{"compound": "Ba2UCuO6", "space_group": "Fm-3m", "method": "PBEsol+U+SOC", "density of states within about 0.2 eV of the Fermi level [states/eV per atom]": 0.753}